Simulation summary

ZrWCoSi2 in I-4m2; BEEF-vdW; average DOS within approximately ±0.2 eV of the Fermi level 0.884 states/eV per atom; degree of spin polarisation around E_F -27.46 %; G_VRH 55.67 GPa; Hill Young's modulus E_H 151.2 GPa; second-order elastic constant C11 213.9 GPa; second-order elastic constant C12 159.3 GPa
tetragonal Ti2W in #139, +3% (001) biaxial strain, out-of-plane dimension fixed; PBEsol; average DOS within approximately ±0.2 eV of the Fermi level 1.784 states/eV per atom; mean magnitude of the group velocity on the Fermi surface 2.464 10⁵ m/s; strain-induced change in total energy 30.67 meV per atom; mean biaxial stress (tension positive) 9.486 GPa
AgV4GaC2 in P-6m2; HSE06; average DOS within approximately ±0.2 eV of the Fermi level 0.373 states/eV per atom
orthorhombic Y2Ir2In in #71, biaxial ε_∥ = -1.5%, (100) plane; r2SCAN; average DOS within approximately ±0.2 eV of the Fermi level 0.642 states/eV per atom; strain-induced change in total energy 4.958 meV per atom; mean biaxial stress (tension positive) -2.587 GPa